Crystal & Space group & Case & Method & Remark & Result & expt. \\
\hline
hexagonal Zr-Rh-Ga compound ZrRhGa & P$\bar{6}$2m & Sc on the Zr site (Sc$_\text{Zr}$), dopant: Sc, 16.7% & r2SCAN & doubtful: the cell's symmetry or starting geometry may have kept it from a lower structure & electronic density of states near the Fermi level (within about 0.4 eV) 0.584 states/eV per atom & - \\
pyrochlore Ru$_{2}$Lu$_{2}$O$_{7}$ & - & - & r2SCAN+rVV10 & - & electronic density of states near the Fermi level (within about 0.4 eV) 0.227 states/eV per atom; spin polarization ratio near the Fermi energy -96.31 %; max. atomic spin moment m$_{s}$ 1.356 Bohr magnetons & - \\
rhombohedral Fe-Pt-Au compound FePt$_{2}$Au (11$\bar{2}$0) & R$\bar{3}$m & t$_{film}$ = 8.3 Å & HSE06 & - & net spin moment 1.0 μB/atom & - \\
monoclinic CoMnVS$_{4}$ (cobalt manganese vanadium sulfide) & Cm & - & PET-OMat-S (machine-learned potential) & - & cell volume per atom 14 Å3/atom & - \\
monoclinic YNbO$_{4}$ (yttrium niobium oxide) & P2/c & (010) surface plane, t$_{film}$ = 10.8 Å & HSE06 & - & specific surface energy 1.3 J/m^2 & - \\
Ag3In5 & Pmm2 & - & BEEF-vdW & - & electronic density of states near the Fermi level (within about 0.4 eV) 0.379 states/eV per atom & - \\
tetragonal Zr-Ag compound Zr$_{5}$Ag & P4/mmm & - & r2SCAN & - & cell volume per atom 22 Å3/atom & - \\
tetragonal Pt-In compound PtIn$_{2}$ (101) & I4/mcm & t$_{film}$ = 6.4 Å & HSE06 & doubtful: it includes the strain energy of another functional's geometry & specific surface energy 0.8 J/m^2 & - \\
Ba7Ca & Fm-3m & Li substituting for Ca, 1 in 4 & vdW-DF2 & doubtful: it includes the strain energy of another functional's geometry & substitution energy 0.2 eV & - \\
tetragonal RhCs$_{2}$F$_{4}$Cl$_{2}$ & I4/mmm & neutral Cs-site vacancy (V$_\text{Cs}$), periodic cell with 36 atoms & HSE06 & doubtful & calculated max. energy gap near E$_{F}$ 1.729 eV & - \\
trigonal Ti$_{8}$Si$_{2}$C$_{3}$N$_{3}$ & P$\bar{3}$m1 & Sn on the Si site (Sn$_\text{Si}$), dopant: Sn, 25% & rev-vdW-DF2 & - & electronic density of states near the Fermi level (within about 0.4 eV) 0.346 states/eV per atom & - \\
Be8S7O & Imm2 & - & r2SCAN & - & onset energy of strong light absorption (abs. coeff. 10/μm) 5.536 eV; R(589 nm) 15.50 %; n(589 nm) 2.299; extinction coefficient at 589 nm 0.000; n(193 nm) 3.587; extinction coefficient at 193 nm 0.751 & - \\
ZnNbF6 & P312 & (11-20) surface, 7.5 Å film & r2SCAN & - & work function Φ 4.9 eV & - \\
La$_{6}$GaSb$_{2}$ (lanthanum gallium antimonide) & - & slab model of the (10$\bar{1}$0) surface, slab thickness of about 15 Å, indexed in the ordered cell, La atoms nearest the surface replaced with Y & HISS & - & work function Φ 3.0 eV & - \\
cubic LiSr$_{4}$Bi$_{3}$O$_{12}$ (lithium strontium bismuth oxide) & Im$\bar{3}$m & - & MACE-MPA-0+D3(BJ) (machine-learned potential) & - & cell volume per atom 15 Å3/atom & - \\
trigonal Mg$_{2}$SrSb$_{2}$O$_{8}$ & P$\bar{3}$ & - & r2SCAN & doubtful & harmonic average of the effective mass of holes over crystal directions 6.301 m_e & - \\
trigonal PdCo$_{2}$NiGe$_{2}$ (palladium cobalt nickel germanide) & P3m1 & (11$\bar{2}$0) surface plane, t$_{film}$ = 8.0 Å & r2SCAN & doubtful & work function Φ 4.8 eV & - \\
orthorhombic SnSc$_{4}$Se$_{2}$S & Imma & - & r2SCAN & - & density 4.810 g cm⁻³; average nearest-neighbour interatomic distance 2.743 Å; a-axis length 7.759 Å; cell length b 11.07 Å; unit-cell edge length c 7.855 Å; average distance from Se to its 6 nearest neighbors 2.744 Å & - \\
Ga7Al3 & C2/m & (110) surface, 15.3 Å film & PBEsol & - & electronic density of states near the Fermi level (within about 0.2 eV) 0.398 states/eV per atom & - \\
hexagonal VNi$_{6}$Ge$_{6}$ (vanadium nickel germanide) & P6/mmm & - & PBEsol & - & C$_{13}$ 111.3 GPa; C$_{33}$ 376.9 GPa; C$_{44}$ 77.95 GPa; max. atomic spin moment m$_{s}$ 1.488 Bohr magnetons; Poisson's ratio from the Hill-averaged bulk and shear moduli 0.299; polycrystalline P-wave velocity 5.703 km/s & - \\
tetragonal HfTi$_{4}$NbN$_{6}$ (hafnium titanium niobium nitride) & P4mm & neutral antisite Ti on the Nb sublattice (Ti$_\text{Nb}$), periodic cell with 48 atoms & r2SCAN & - & mean radial shift ⟨Δr⟩ of the defect's first neighbours (negative if inward) -0.049 Å; largest displacement magnitude among host-lattice atoms 0.058 Å & - \\
L21 Co$_{2}$TiSi & - & - & r2SCAN & - & electronic density of states near the Fermi level (within about 0.4 eV) 0.218 states/eV per atom; spin polarization ratio near the Fermi energy 99.21 %; max. atomic spin moment m$_{s}$ 1.132 Bohr magnetons & - \\
monoclinic Sr$_{3}$Al$_{2}$Ge$_{4}$ (strontium aluminum germanide) & C2/m & (110) surface plane, t$_{film}$ = 7.9 Å & HSE12 & - & calculated minimum direct band gap 0.471 eV & - \\
orthorhombic KGaH$_{2}$ (potassium gallium hydride) & Cmcm & (001) surface plane, t$_{film}$ = 13.5 Å & r2SCAN+D3(BJ)-ATM+SOC & - & calculated energy gap 0.3 eV & - \\
triclinic Bi$_{2}$In$_{9}$Y$_{6}$La$_{3}$Te$_{16}$ & P1 & dopants on mutually distant sites & r2SCAN & - & a-axis length 10.51 Å; cell length b 10.51 Å; unit-cell edge length c 13.01 Å; d$_{min}$(Bi–Bi) 6.488 Å & - \\
tetragonal Zn-Ga-Al compound ZnGa$_{3}$Al$_{12}$ & P4/mmm & - & PBEsol & doubtful & electronic density of states near the Fermi level (within about 0.4 eV) 0.428 states/eV per atom & - \\
triclinic Nb$_{2}$Ta$_{2}$As$_{7}$P & P1 & - & r2SCAN & - & density 8.557 g cm⁻³; average nearest-neighbour interatomic distance 2.571 Å; a-axis length 4.957 Å; cell length b 6.817 Å; unit-cell edge length c 7.003 Å; average distance from As to its 6 nearest neighbors 2.730 Å & - \\
hexagonal Nb$_{5}$Pt$_{3}$O (niobium platinum oxide) & P6$_{3}$/mcm & neutral antisite Pt on the Nb sublattice (Pt$_\text{Nb}$) (8-fold site), supercell size: 36 atoms, reference: pure elements & BLYP & doubtful: it includes the strain energy of another functional's geometry & defect formation energy 0.3 eV & - \\
Ba2CrNbO6 & Fm-3m & - & HSE06 & not the ground state & Poisson's ratio from the Hill-averaged bulk and shear moduli 0.236; polycrystalline P-wave velocity 6.973 km/s; transverse sound velocity v$_{t}$ of the polycrystalline aggregate 4.100 km/s; θ$_{D}$^el 576.4 K & - \\
tetragonal NbCrN (niobium chromium nitride) & P4/nmm & neutral B interstitial (B$_\text{i}$), periodic cell with 24 atoms & rSCAN & - & electronic density of states near the Fermi level (within about 0.4 eV) 0.374 states/eV per atom & - \\
ZnSe (zinc selenide) & - & P on the Zn site (P$_\text{Zn}$), substitution level 1/16 & HSE06 & - & calculated max. energy gap near E$_{F}$ 1.716 eV; calculated HOMO-LUMO gap 0.000 eV; net magnetic moment of the simulation cell (spin only) 1 Bohr magnetons; max. atomic spin moment m$_{s}$ 0.289 Bohr magnetons & undoped ZnSe (F-43m): band gap 2.6 eV (0 K) \\
LaRhAsF & P4/nmm & - & PET-MAD-S 1.6 (machine-learned potential) & - & compression modulus 102 GPa & - \\